Simulation summary

* H at an interstitial site in a-InGaZnO$_4$, q = -1, hydroxyl, d(O–Ga) = 1.96 Å, d(O–Zn) = 2.15 Å, d(O–In) = 2.63 Å, d(H···O) = 2.89 Å to the next O: r2SCAN (remark: a learned potential made the glass; this method's wavenumbers just missed their lab check) ν_O-H (harmonic) 3759 cm^-1, O–H bond distance 0.965 angstrom, q$_{Bader}$(H) 0.58 e
* Br + Re system (two neutral atoms in free space), lowest-energy electronic state found: scalar-relativistic r2SCAN gap from the lowest to the next electron configuration found with the atoms 0.45 Å apart 0.59 eV, gap from the lowest to the next electron configuration found with the atoms 0.5 Å apart 1 eV, gap from the lowest to the next electron configuration found with the atoms 0.6 Å apart 0.91 eV, gap from the lowest to the next electron configuration found with the atoms 0.7 Å apart 0.88 eV, gap from the lowest to the next electron configuration found with the atoms 0.8 Å apart 0.84 eV, gap from the lowest to the next electron configuration found with the atoms 0.9 Å apart 0.82 eV
* SiF3 adsorbed on hydroxylated α-Al2O3(0001), with 15.3 bridging OH per nm², coverage 0.73 per nm², intact: r2SCAN+rVV10 Bader net charge on the adsorbed molecule or its fragments 0.00 e, vacuum-level change caused by the adsorbate 1.04 eV, magnitude of the net Hirshfeld spin moment on the adsorbate 0.68 Bohr magnetons
* ordered GeSe$_{0.75}$S$_{0.25}$ [P$\bar{1}$], S-site F, chemically ordered alloy: r2SCAN+rVV10 with HSE06 band edges (remark: such peaks were too low in GaN; this method missed its lab check on levels) E$_{em}$ (radiative e⁻ capture, initial charge 0) 0.55 eV
* Ti-doped Cu(100) (one substitutional dopant, site 3.6 Å below the surface): BEEF-vdW on rescaled rev-vdW-DF2 geometries (remark: the same calculation in rev-vdW-DF2 missed its lab check on pure metals) Ti-for-Cu substitution energy vs. solid titanium and copper 0.23 eV, E$_{seg}$ (vs. equivalent site 5.4 Å deep, negative when this site is preferred) 0.07 eV
* amorphous SiO$_2$ with 4.1 OH/nm², 1-hexene adsorbed, supercell area of 1.45 nm²: transition-state theory on ωB97M-V//r2SCAN+rVV10 (remark: not checked against measurements; one patch of a glass that a learned potential made; the slab has a lower form) Arrhenius parameter E$_a$ of molecular desorption at 250 °C 0.74 eV, 150 °C rate constant for desorption as the intact molecule, as log10(k/s⁻¹) 8.5, 250 °C rate constant for desorption as the intact molecule, as log10(k/s⁻¹) 10.2, 350 °C rate constant for desorption as the intact molecule, as log10(k/s⁻¹) 11.4, 450 °C rate constant for desorption as the intact molecule, as log10(k/s⁻¹) 12.1
* Mo(110)-(2×1) with 0.5 ML of O in threefold hollow sites, Cl atom (bonded to 3 Mo of the surface) of reacted MoOCl4 (split into Cl3MoO (on Mo and O) and Cl (on Mo)), adsorbed at an areal density of 0.89/nm²: r2SCAN on r2SCAN+rVV10 geometries (remark: other products may be lower) Q$_{Bader}$ of Cl (ground state) -0.53 e, Bader charge of Cl with the core hole (hole charge included) -0.02 e, extra electrons in the adsorbate's Bader volumes with the core hole relative to the ground state (overestimate of charge transfer) 0.58
* Cl-covered Si(001)-2×1, strained by −3.0% in its plane, reaction SiCl2(g) + Cl* → SiCl3* (insertion in a surface bond) at a surface Si atom, 2.22 nm² cell: ωB97M-V//r2SCAN+rVV10 (remark: not checked against measurements) energy barrier measured from the adsorbed state 0.64 eV, transition-state energy relative to the separated reactants 0.31 eV, reverse barrier height E$_b$,rev 1.57 eV, overall energy barrier (largest rise from any state to a later one) 0.64 eV
* gas-phase dissociative ionization e⁻ + BCl2(NEt2) → BCl(NEt2) + Cl⁺ + 2 e⁻: r2SCAN-D4//ωB97X-D3(BJ) (remark: not checked against measurements) thermochemical threshold at 0 K 18.05 eV
* interstitial H near the interface of Al2O3 on As-terminated In0.5Ga0.5As(001), 1.3 Å into the In0.5Ga0.5As from interface 2, the lower As-terminated (001) face of In0.5Ga0.5As against Al2O3, bonded to 1 As at charge +1, bonded to 1 As at charge -1: HSE06 (remark: one site in one model; one charge is only metastable; not converged with the cell's size; this method missed its lab check; includes rebonding) 1D configuration coordinate offset ΔQ, charge states +1/-1 22.6 amu^½ Å
* β-phase Si$_3$N$_4$(0001) covered by 6.0 OH and 6.0 NH per nm², reaction Ru(tmm)(CO)3 → Ru(tmm)(CO)2* + CO (Ru(tmm)(CO)3 = tricarbonyl(trimethylenemethane)ruthenium) at a full inhibitor layer of bis(dimethylamino)dimethylsilane (bound by SiMe2(NMe2)2 + H* → SiC4H12N* + C2H7N; 2.0 per nm²), surface cell area 1.50 nm², p = 10 Pa: transition-state theory on rev-vdW-DF2//r2SCAN+rVV10 (remark: not checked against measurements; from a constrained structure, not a true saddle; the slab has a lower form; with estimated vibrations) lg(k/s⁻¹) for the reaction starting from the adsorbed state, 250 °C -23.3
* aqueous GeH-Si at a corner of a ten-atom cage cut from silicon and capped with H, as on a (111) face, with Si elsewhere, starting structure, before any attack on the bond at the dash: B3LYP-D4/C-PCM Ge–Si distance to the leaving group 2.395 angstrom
* the gas-phase reaction Hf(MeCp)2(CH3)2 + Si(NH2)4 → Hf(MeCp)2(CH3)(NH2) + Si(CH3)(NH2)3, second reactant: a molecular model of an amino group; surface modeled: silicon nitride: transition-state theory with Eckart tunneling on PW6B95-D3(BJ)//ωB97X-D3(BJ) (remark: not checked against measurements; another of the model's groups binds in the highest saddle, which may lie too low; part of the path wasn't followed, so the barrier may be higher) log10 of the bimolecular rate constant in cm³/(molecule·s) at 100 °C (high-pressure limit) -26.7, log10 of the bimolecular rate constant in cm³/(molecule·s) at 200 °C (high-pressure limit) -24.7, log10 of the bimolecular rate constant in cm³/(molecule·s) at 300 °C (high-pressure limit) -23.4, log10 of the bimolecular rate constant in cm³/(molecule·s) at 400 °C (high-pressure limit) -22.5
* gaseous AsHMe, name: hydrido(methyl)arsenic: PBE0-D3(BJ)//ωB97X-D3(BJ) adiabatic ionization energy (AIE) 8.56 eV
* gas-phase dissociation SiF2(OEt) → SiF(OEt) + F: CCSD(T)//ωB97X-D3(BJ) (remark: not checked against measurements) BDE(0 K) 4.49 eV
* HfO2, recoiling O atom, monoclinic baddeleyite structure, axes a < b < c, β = 99°, bonded to 4 Hf, 192-atom cell at 0 K, kicked about 3° off [-100], 43° from pointing at a bonded neighbour, on a line that passes 1.2 Å from the O atom 2.2 Å ahead: r2SCAN molecular dynamics (remark: may be off, as a trajectory didn't conserve energy well) greatest distance of the primary recoil atom from its original site for an initial kinetic energy of 20.6 eV 3.71 angstrom
* bare W(110), ordered monolayer of the amine C6H7N (R-NH2 → RNH2*, R = phenyl), 4.04 molecules per nm², 2 per cell: optB88-vdW on rev-vdW-DF2 geometries (remark: not checked against measurements; noisy by about 0.05 eV) substrate workfunction (WF) before SAM deposition 5.07 eV
* I + Au system (two neutral atoms in free space), spin-polarized (unrestricted), lowest state found: scalar-relativistic r2SCAN N$_α$ − N$_β$ at R = 1.1 Å 0.00, N$_α$ − N$_β$ at R = 1.2 Å 0.00, N$_α$ − N$_β$ at R = 1.3 Å 0.00, N$_α$ − N$_β$ at R = 1.4 Å 0.00, N$_α$ − N$_β$ at R = 1.5 Å 0.00, N$_α$ − N$_β$ at R = 1.6 Å 0.00
* 3R-MoS2 [R3m], Y on Mo's site: HSE06 + a hydrogenic model with r2SCAN's band mass (remark: the carriers may be the host's own; not checked against measurements) charge-state transition level (0/-) referenced to the VBM 0.08 eV, charge-state transition level (0/-) under the CBM 1.25 eV
* copper dialuminide (CuAl$_2$) [I4/mcm], freestanding NW (wire axis ∥ [001], D = 0.65 nm), longitudinal transport at 300 K, one 11-atom Al$_7$Cu$_4$ unit per period: RPBE on rescaled r2SCAN geometries (remark: not checked against measurements; partly reconstructed from the ideal cut) conductance in the ballistic limit 2.57 G₀, ballistic conductance per unit cross-sectional area 0.580 ×10¹⁵ S/m², conductance per unit cross section relative to bulk in the ballistic limit 0.514, σ/σ$_{bulk}$ (same constant τ) 0.359
* gas-phase reaction HN(CH3)2 + SiCl(OSiH3)3 → HCl + Si(OSiH3)3(N(CH3)2), second reactant: a molecular model of a chloride; surface modeled: silica: PW6B95-D3(BJ)//ωB97X-D3(BJ) (remark: not checked against measurements) relative enthalpy ΔH of the singlet TS in step 1 of 2 at 298 K (separated reactants as zero) -1.0 kJ mol⁻¹
* the aqueous cleavage of the Si-N bond of Si(NH2)(OH)2-N(SiH3)2 (a cluster model of silicon nitride) by HF, 3 further explicit waters, etchant at 1 mol/L, associative path: ωB97M-V/SMD//B3LYP-D4 (remark: this method missed its lab check) free energy of the pre-reaction complex with respect to the isolated reactants at 25 °C 1.9 kJ mol⁻¹, free energy of the Si–F bond-forming transition state TS1 relative to the isolated reactants at 25 °C 22.0 kJ mol⁻¹, Gibbs energy change from the separated reactants to the first intermediate (adduct) at 25 °C -32.2 kJ mol⁻¹, Gibbs free energy of the second intermediate (adduct) relative to the separated reactants at 25 °C 43.8 kJ mol⁻¹, relative Gibbs energy of intermediate 3 (adduct, 25 °C, separated reactants = 0) 20.1 kJ mol⁻¹, G$_{rel}$ of the 4th TS (Si–N bond-breaking step, 25 °C, separated reactants as reference) 20.1 kJ mol⁻¹
* N dangling bond (backed by two Ga and one Al) with added H near the interface of SiO2 on the polar faces of Al0.25Ga0.75N, N-face Al$_{0.25}$Ga$_{0.75}$N(000$\bar{1}$)/SiO$_2$, interface no. 2, 1.1 Å on the Al$_{0.25}$Ga$_{0.75}$N side: r2SCAN (remark: one site in one model; shallow levels aren't counted; a lower structure may be missing) charge state stable throughout the band gap of Al$_{0.25}$Ga$_{0.75}$N 0.00 e
* CH$_3$F adsorbed on Al-terminated γ-TiAl(110): optB88-vdW//rev-vdW-DF2 (remark: the same calculation in rev-vdW-DF2 missed its lab check) adsorption energy, with more negative values meaning stronger binding -0.31 eV, formation energy relative to CH$_4$(g), HF(g) and H$_2$(g) 0.77 eV
* MgO [Fm-3m], Ti on Mg's site, charge +2, no free-carrier scattering, 1e20 defects/cm³: HSE06 (partly with r2SCAN force constants) + T-matrix and Boltzmann transport (remark: the same calculation in r2SCAN missed its lab check on dopants that give free carriers; the defect's scattering is probably a little low) lattice thermal conductivity at 300 K with defect scattering from force-constant changes only 46.3 W m⁻¹ K⁻¹
* reaction Ti(CH3CH(CH3)O)(NH3)* → Ti(CH3CH(CH3)O)(NH2)* + H* on N/Ti-terminated TiN(100): RPBE//rev-vdW-DF2 (remark: this method puts whole depositions too far uphill) reaction energy for separately adsorbed reactants and products -0.79 eV
* gas-phase dissociation TiF2(NMe2)2 → TiF2(NMe2) + NMe2: PBE0-D3(BJ)//ωB97X-D3(BJ) (remark: not checked against measurements) BDE(0 K) 3.04 eV
* single Mo atom on freestanding 1H-MoTe$_2$ monolayer with an Te divacancy formed by removing the top and bottom Te atoms of one column, adatom binding site, substrate supercell of 61 atoms: HSE06+rVV10 on r2SCAN+rVV10 geometries top filled electronic level, measured from the vacuum level on the side where the atom sits -5.04 eV, bottom empty electronic level, measured from the vacuum level on the side where the atom sits -4.16 eV
* monoclinic P21/c ZrO$_2$ with 12.5% cation-site Ga doping and 3.12% of O sites vacant for charge compensation, lattice-matched to the polar phase's (111) plane under -2% biaxial strain, own minimum-energy orientation, cation disorder from a single Zr$_{28}$Ga$_4$O$_{62}$ SQS: r2SCAN+rVV10 (remark: the monoclinic phase is strongly distorted) V/N$_{cation}$ 34.53 Å^3, mean in-plane stress (tensile positive) -2.3 GPa
* a-InGaZnO (In:Ga:Zn = 5:1:3), O atom (neighbours In at 2.06 Å (which has 6 O), In at 2.08 Å (5 O), In at 2.09 Å (5 O), In at 2.46 Å (6 O); 3.97 Å from the defect) at interstitial H (charge -1; as H on metal; nearest metals In at 1.8 Å, In at 2.1 Å, Zn at 2.3 Å, In at 3.2 Å and In at 3.3 Å): LAK ΔSCF on r2SCAN geometries (remark: not checked against measurements; a learned potential made the glass; usually not the lowest form at this charge; includes a lasting rearrangement of the glass; without the cell's charged background, about 0.2 eV higher per unit of positive charge) O 1s chemical shift in binding energy, referenced to the average of all O sites in the defect-free film -0.22 eV
* H-terminated Ge dangling bond (Ge2O≡Ge-H) near the HfO$_2$/Ge(001) interface, bottom interface Ge(001)/HfO$_2$, no. 2, 0.3 Å on the Ge side: r2SCAN (remark: one site in one model; this method missed its lab check) Ge–H interatomic distance, q = 0 1.520 angstrom, harmonic Ge-H bond-stretching frequency, q = 0 2148 cm^-1, anharmonic ν̃(Ge–H) stretch, charge state 0 2068 cm^-1, harmonic Ge–D stretching frequency, charge state 0 1530 cm^-1, Ge-D stretch frequency including anharmonicity, defect charge 0 1489 cm^-1
* the gas-phase dissociation TiCp(NMe2)3 → Ti(NMe2)3 + Cp: r2SCAN-D4//ωB97X-D3(BJ) (remark: not checked against measurements) BDE(0 K) 3.36 eV